Computed values

According to DFT (PBEsol), In2GaAl2P5 (R3m) (remark: doubtful) has a static dielectric constant ε0 of 12.3. According to DFT (r2SCAN), Sc4S7O (Cm) has a static dielectric constant ε0 of 15.4. According to DFT (r2SCAN), SnPbGeTe3 (Cc) (remark: doubtful) has a static dielectric constant ε0 of 64.8. According to DFT (r2SCAN), BaSeBr (Immm) (-4.5% uniaxial strain along [010], other dimensions held) has a static dielectric constant ε0 of 6.8. As measured, unstrained Si3N4 (α, P31c) has a static permittivity of 7.68 (CVD, at 35 GHz, density 3.15 g/cm3). At the DFT (PBEsol) level, alpha-Si3N4 (+3% biaxial strain in the (11-20) plane) shows a static dielectric constant ε0 of 8.5. At the DFT (r2SCAN) level, BaAg2TiF8 (P2/m) (at 2 GPa) shows a static dielectric constant ε0 of 9.4. As measured, GeO2 (phase not stated) has a static permittivity of 7.44 (in the basal plane, 298 K, infrared). At the DFT (PBEsol) level, α-PbO2-type GeO2 (Pbcn) shows a static dielectric constant ε0 of 14.2. According to DFT (r2SCAN), CaIn2S3O (Cm) has a static dielectric constant ε0 of 14.9. When unstrained BaZrO3 (perovskite, Pm-3m) is measured, the static permittivity is 40 (ceramic). At the DFT (r2SCAN) level, BaZrO3 (I4/mcm) (+3% shear strain between [110] and [001]) shows a static dielectric constant ε0 of 51.0. At the DFT (PBEsol) level, B4 MgSe shows a static dielectric constant ε0 of 7.3. In experiments on unstrained MgWO4 (P2/c), the static permittivity is 18 (298 K, component eps11, 5-500 kHz). According to DFT (r2SCAN), wolframite-type MgWO4 (P2/c) (+1.6% biaxial strain in the (001) plane) has a static dielectric constant ε0 of 13.5. According to DFT (PBEsol), Na3VS2Se2 (Fmm2) (remark: doubtful) has a static dielectric constant ε0 of 13.1. According to DFT (PBEsol), Ca2AuN (R-3m) (remark: doubtful) has a static dielectric constant ε0 of 21.6. According to DFT (r2SCAN), Mg5AsP7 (Cm) (remark: doubtful) has a static dielectric constant ε0 of 21.5. At the DFT (PBEsol) level, Zn4SeS2Te (I-4) (-2% biaxial strain in the (100) plane) shows a static dielectric constant ε0 of 10.1. At the r²SCAN+D3(BJ) level, CdSnF6 (P312) shows a static dielectric constant ε0 of 5.9. According to DFT (PBEsol), CaZn5O6 (C222) (remark: doubtful) has a static dielectric constant ε0 of 9.5. According to DFT (PBEsol), Ac2SeSBr2 (P-4m2) has a static dielectric constant ε0 of 13.0. At the DFT (PBEsol) level, CaMgAsN3 (P2_1) shows a static dielectric constant ε0 of 10.7. According to DFT (PBEsol), LaGaSe2 (P2_1/m) has a static dielectric constant ε0 of 29.3. According to DFT (PBEsol), LiAgZnSiSe4 (I-4) (remark: doubtful) has a static dielectric constant ε0 of 9.7. At the DFT (PBEsol) level, Lu2BiAsO8 (C2) shows a static dielectric constant ε0 of 19.8. According to DFT (PBEsol), CdIn2PbCl6 (R3) has a static dielectric constant ε0 of 19.9. At the r²SCAN+D4 level, Bi3O4I (P4/mmm) shows a static dielectric constant ε0 of 39.5.